Computed values

Crystal & Symmetry & Method & Result \\
\hline
LaCo6Sn4 & P-6m2, No. 187 & DFT (r2SCAN) & (ρλ)_max (worst transport axis) 30.2 ×10⁻¹⁶ Ω m²; current spin polarization 89 % \\
RuAs3 & P-1 & DFT (r2SCAN) & non-SOC r2SCAN band gap 0.73 eV \\
LaNiCuGa2 & P4/nmm & DFT (r2SCAN) & reflectance at 450 nm 49 %; reflectance at 550 nm 52 %; reflectance at 633 nm 59 %; reflectance at 650 nm 60 % \\
CrVSe4 & P-6m2 & r²SCAN+rVV10 & CBM effective mass 1.60 m_0 \\
CrPd4Cu3 & P4/mmm, No. 123 & DFT (r2SCAN) & Pd NQCC (absolute value) 51.5 MHz; maximum palladium nuclear quadrupole resonance (NQR) frequency 14.9 MHz \\
Li2NpSe3 & Cmmm, No. 65 & DFT (r2SCAN) & hole effective mass along b 1.2 m_0; c-axis hole effective mass 1.3 m_0; effective hole mass parallel to a 3.5 m_0 \\
NiPt3Al4 & R3, No. 146 & DFT (r2SCAN) & shortest Ni–Al distance 2.51 angstrom; shortest Pt–Al distance 2.51 angstrom \\
SrZr(AsO4)2 & C2/m, No. 12 & r²SCAN shifted to the HSE06 gap & refractive index extrapolated to infinite wavelength 1.74; electronic contribution to the dielectric constant 3.03; refractive index at 589 nm 1.76; long-wavelength birefringence 0.046; refractive-index anisotropy at 589 nm 0.048; νd 48 \\
C18H30Br2N6O8 & P-1 & r²SCAN+rVV10 & per-atom electron population of the occupied N(2p) states 3.2; occupied N 2p band center relative to the valence band maximum -6.30 eV; per-atom electron population of the occupied Br(4p) states 5.7; occupied Br 4p band center relative to the valence band maximum -0.72 eV \\
Sc8CAs3S3 & R-3m, No. 166 & DFT (r2SCAN) & electric field gradient (EFG) Vzz at sulfur nuclei -1.06 ×10²¹ V/m²; EFG asymmetry (S) 0.15; S NQCC (absolute value) 1.78 MHz; maximum sulfur nuclear quadrupole resonance (NQR) frequency 0.893 MHz \\
Ba3MgIn2 & P4/mmm, No. 123 & DFT (r2SCAN) & elastic modulus c11 30.7 GPa; elastic modulus c12 17.3 GPa; elastic modulus c13 17.2 GPa; elastic modulus c33 28.7 GPa; elastic modulus c44 20.9 GPa; elastic modulus c66 20.4 GPa \\
Tl2SeCl6 & Fm-3m & r²SCAN+rVV10 & calculated electronic band gap 2.47 eV \\
Ti6IrGe2 & P-62m, No. 189 & DFT (r2SCAN) & mean Bader atomic volume of titanium 12.0 Å^3; mean Bader atomic volume of iridium 26.9 Å^3; mean Bader atomic volume of germanium 24.2 Å^3 \\
Ra4Au & Pm-3m, No. 221 & DFT (r2SCAN) & imaginary part of the dielectric constant due to interband transitions at 3 eV 2.9; imaginary part of the dielectric constant due to interband transitions at 5 eV 2.2 \\
infinite-layer CaCuO2 & - & DFT (r2SCAN) & elastic modulus c11 330 GPa; elastic modulus c12 164 GPa; elastic modulus c13 33.5 GPa; elastic modulus c33 200 GPa; elastic modulus c44 40.1 GPa; elastic modulus c66 139 GPa \\
Ti6Ni5Zn & C2/m, No. 12 & DFT (r2SCAN) & electric field gradient (EFG) Vzz at zinc nuclei -3.38 ×10²¹ V/m²; EFG asymmetry (Zn) 0.37; Zn NQCC (absolute value) 9.96 MHz; maximum zinc nuclear quadrupole resonance (NQR) frequency 2.91 MHz \\
SrGaTaO5 & C2/c, No. 15 & DFT (r2SCAN) & bulk-to-shear modulus ratio 2.32; longitudinal sound velocity 5.42 km/s; vt 2.84 km/s; vm 3.17 km/s; Debye temp. 396 K; minimal lattice thermal conductivity (k_min) 1.1 W/m-K \\
K2SbBr5 & C2 & r²SCAN+rVV10 & slope of Eg versus pressure -346 meV/GPa; calculated volumetric deformation potential of the energy gap 2.69 eV; calculated aV (lowest direct gap) 2.64 eV; B 7.8 GPa \\
C6H10 & P-1 & r²SCAN+rVV10 & elastic modulus c44 6.3 GPa; elastic modulus c55 4.6 GPa; elastic modulus c66 10.5 GPa; elastic modulus c14 -0.5 GPa; elastic modulus c15 -0.1 GPa; elastic modulus c16 0.3 GPa \\
SrAg4Si2 & Cmmm & DFT (r2SCAN) & D(EF) 0.34 per eV per atom \\
Sr3Al3Ge2 & Cmcm, No. 63 & DFT (r2SCAN) & elastic modulus c11 101 GPa; elastic modulus c12 24.3 GPa; elastic modulus c13 25.7 GPa; elastic modulus c22 76.2 GPa; elastic modulus c23 25.0 GPa; elastic modulus c33 78.5 GPa \\
Ta5Se2 & I4/mmm, No. 139 & r²SCAN+rVV10 & absorption cross section per unit volume of a small sphere in water from 400 to 700 nm 15 μm²/μm³; absorption cross section per unit volume of a small sphere in water from 700 to 1350 nm 5.2 μm²/μm³ \\
CaLa3N & Pm-3m, No. 221 & r²SCAN+rVV10 & mean Bader atomic volume of calcium 18.8 Å^3; mean Bader atomic volume of lanthanum 36.9 Å^3; mean Bader atomic volume of nitrogen 16.7 Å^3 \\
LiGaRh4O8 & F-43m & GW (G₀W₀@r²SCAN) & calculated electronic band gap 2.24 eV \\